[r2SCAN+rVV10] initially bare bixbyite In2O3(111), after adsorbing 20.3 H per nm², 1.78 nm² cell (remark: a rebuilt layer, which a real surface needn't reach; electrons probably enter the slab's conduction band, so it's sensitive to the cell and method; from a provisional projection): mean ICOHP of the intact O–In back bonds before modification, for surface O bonded to 1 H of the added atoms = -3.86 eV, mean ICOHP per intact O–In back bond in the modified surface, surface O carrying 1 added H = -2.92 eV